tetragonal TiNiBC (P4/nmm) | r²SCAN | atomic volume 9.6 Å3/atom
Sc3C2Cl (C2/m) | r2SCAN+rVV10 | magnetic moment 0.00 μB per atom
tetragonal LaRu2P2 (I4/mmm), NM calculation | r²SCAN | atomic volume 17.8 Å3/atom
hexagonal NbIn7S2 (P-6m2) | r2SCAN+rVV10 | magnetic moment 0.00 μB per atom
tetragonal Ni6GaSe2 (I4mm) | r²SCAN | crystallographic density Dx 8.18 g/cc | E_hull (compound itself excluded from the hull) 51 meV atom⁻¹ | cohesive energy Ec 4.25 eV atom⁻¹ | DOS at EF 0.53 per eV per atom
tetragonal CaSeO4 (I41/a) | HSE06 | atomic volume 12.5 Å3/atom
monoclinic KVP2S7 (C2) | PBE | crystallographic density Dx 2.24 g/cc | E_hull (compound itself excluded from the hull) 6 meV atom⁻¹ | cohesive energy Ec 3.74 eV atom⁻¹
MgPdBr6 (Pnn2) | HSE06 | computed Eg 1.73 eV
hexagonal LaPtAl (P-62m) | r²SCAN | atomic volume 21.8 Å3/atom
hexagonal Au2InBi2 (P63mc), NM calculation | r²SCAN | atomic volume 26.1 Å3/atom
TaRhGe (Pnma) | PBE | magnetic moment 0.00 μB per atom
orthorhombic BaCdS2 (Pnma) | PBE | magnetic moment 0.00 μB per atom
hexagonal Nd3Mn4Rh9B2 (P6/mmm) | r²SCAN (remark: 4f moments left out) | magnetic moment 0.00 μB per atom
tetragonal K3ZnH5 (I4/mcm) | r²SCAN | E_f -0.32 eV atom⁻¹
trigonal BaP2N4 (P-31m) | r²SCAN | shear modulus μ 68 GPa | Young's modulus 172 GPa
anti-CdI2-type Ti2O (P-3m1) | r2SCAN+rVV10 | E_f -2.03 eV atom⁻¹